Calculated properties

## cubic Li3La3As4 (I-43d)
r2SCAN results
calculated E_gap: 0.70 eV